First-principles data

With DFT-LDA, we obtain for Al$_2$B$_3$N$_2$P$_3$ in #8 a density of states within about 0.2 eV of the Fermi level of 0.124 states/eV per atom.